DFT results

| Crystal | Space group | Case | Theory | Remark | Result |
|---|---|---|---|---|---|
| Mg3CdTe4 | P-43m | Ti on the Mg site (TiMg), an ordered alloy | r²SCAN+rVV10 | - | distance from the Ti atom to its nearest neighbour, Te (charge +2) 2.65 Å; displacement of the Ti atom from the lattice site (charge +2) 0.01 Å; distance from the Ti atom to its nearest neighbour, Te (charge +1) 2.72 Å; displacement of the Ti atom from the lattice site (charge +1) 0.01 Å; distance from the Ti atom to its nearest neighbour, Te (charge 0) 2.80 Å; displacement of the Ti atom from the lattice site (charge 0) 0.00 Å |
| BiSbTe3 | P2/m | Ti in an interstitial position (Ti_i), an ordered alloy | DD-RSH-CAM | this charge state isn't settled | distance from the Ti atom to its nearest neighbour, Te (charge +3) 2.81 Å; distance from the Ti atom to its nearest neighbour, Te (charge +2) 2.90 Å |